Formula; Space group; Theory; Energy of mixing from SrCaMgPSb and SrCaMgPBi in the Cmc21 structure [meV/atom]
Sr2Ca2Mg2P2BiSb; Cm; r2SCAN+D3(BJ)-ATM+SOC; 0.708